hybrid DFT (HSE06) predicts that ScHf2N3 (P-3m1, #164) (remark: doubtful: it includes the strain energy of another functional's geometry) has an energy of formation of -1.92 eV per atom.